{"formula": "CoAgAl2", "sg": "Fm-3m", "case": "at 5 GPa", "xc": "SCAN", "density of states N(E) averaged over approximately E_F ± 0.2 eV [states/eV per atom]": 0.552, "⟨v_F⟩ [10⁵ m/s]": 5.363}